DFT results

When an ordered monolayer of the thiol C11H24S (R-SH → RS* + ½ H2, R = undecyl) on unmodified RuAl (110) surface is calculated with r2SCAN+rVV10 on rev-vdW-DF2 geometries (remark: not checked against measurements; r2SCAN+rVV10's magnetism here may be an artefact; a small difference, which magnifies errors), the ΔE per added molecule (3.19 → 3.99 molecules/nm², ΔE < 0 favorable) is -3.4 eV and the ΔE per added molecule (3.99 → 5.32 molecules/nm², ΔE < 0 favorable) is -2.4 eV.
We ran BEEF-vdW on rev-vdW-DF2 geometries on an ordered monolayer of the sulfonic acid C8H18O3S (R-SO3H → RSO3* + H*, R = octyl, H* on a surface anion) on bare tetragonal SrTiO3(001), TiO2-ended (remark: this kind of calculation missed its lab check) and found that its packing density with the lowest energy per molecule among 2.2, 3.3 and 4.95 is 3.30 molecules/nm².